compound & space group & theory & θ$_D$ from the mean sound velocity [K] \\
\hline
tetragonal PdAuAg & I4mm & DFT-PBEsol & 232.0 \\
orthorhombic HfNb$_2$AlC$_4$ & Pmmm & DFT-PBEsol & 688.1 \\
orthorhombic RhCuAl$_6$ & Cmmm & DFT-PBEsol & 400.8 \\
tetragonal Mo$_2$IrNi & P4/mmm & DFT-r2SCAN & 447.4 \\
monoclinic CaBi$_2$S$_2$O$_2$ & Cm & DFT-PBEsol & 174.7 \\
rhombohedral CsLaSSe & R3m & DFT-PBEsol & 212.5 \\
SrCa3S4 & P4/mmm & DFT (LDA) & 431.8 \\
orthorhombic Zr$_5$Al & Cmmm & EAM (force field) & 238.8 \\
CrVO4-type InVO$_4$ & - & DFT-r2SCAN & 434.7 \\
tetragonal MoRu$_2$Si & P4/mmm & DFT-PBEsol & 536.1 \\
monoclinic Ti$_2$TaNbC$_4$ & P2/m & DFT-PBEsol & 766.4 \\
monoclinic BaSrC$_2$O$_6$ & P2$_1$/m & DFT-PBEsol & 324.9 \\